Calculated properties

Crystal; Symmetry; Theory; Theoretical band gap [eV]
tetragonal CaNiPdAs₂; #119; hybrid DFT (HSE06); 0.00